Simulation summary

Nb8TaAl3Mo4 in Pm-3m was studied in r²SCAN (remark: doubtful), where its energy relative to the composition-weighted average of Nb2AlMo and Nb2TaMo in their Fm-3m forms equals -30.42 meV per atom. AlMo4Nb8Ta3 in Pm-3m was studied in MS1 (remark: doubtful: it includes the strain energy of another functional's geometry), where its energy relative to the composition-weighted average of Nb2AlMo and Nb2TaMo in their Fm-3m forms equals -18.76 meV per atom.